Simulation summary

MoSi2-type Cr₂Al by DFT-LDA → lowest optical phonon at the zone centre (negative if imaginary) 234.1 cm⁻¹
Ca₆TiS₈ [#225] by GGA-PBEsol → lowest optical phonon at the zone centre (negative if imaginary) 102.7 cm⁻¹, mean electronic relative permittivity 5.843, mean lattice thermal conductivity at 300 K 5.524 W/(m K), mean lattice thermal conductivity at 300 K with a single isotope of each element 5.593 W/(m K), long-wavelength refractive index (mean over directions) 2.417, birefringence (extraordinary less ordinary index) 0.000